Calculated properties

Task: estimate the HSE06 result for TaNbInC [P-6m2].
Answer: calculated energy band gap 0.00 eV

Q: What does HSE06 give for HfMoO4(110) surface [I41/amd] (3.5-Å-thick slab)?
A: The calculated energy band gap is 2.19 eV.

Q: What does HSE06 give for Ba2Mg2AsPH2 [P31m]?
A: The calculated energy band gap is 2.54 eV.

Q: What does MS-B86bl give for Zr6Al2P(10-10) surface [P-62m] (19.5-Å-thick slab)?
A: The calculated energy band gap is 0.00 eV.

Task: estimate the BEEF-vdW result for ordered Mg0.2Zn0.8S0.8Se0.2(100) surface [Imm2] (5.8-Å-thick slab).
Answer: calculated energy band gap 2.07 eV

Task: estimate the PBEsol result for the (10-10) surface of AuZn5 [P-62m] (8.2 Å film).
Answer: calculated energy band gap 0.00 eV

Task: estimate the TM result for NbV2S6 [P-31m].
Answer: calculated energy band gap 0.00 eV

Task: estimate the r2SCAN result for half-Heusler VRuSb(110) surface (8.4-Å-thick slab).
Answer: calculated energy band gap 0.16 eV